{"compound": "GeScInSe₄", "space_group": "I4̄m2", "system": "biaxial ε∥ = +3%, (001) plane", "method": "DFT (PBEsol)", "relative change in the (001) interplanar spacing [%]": -1.304}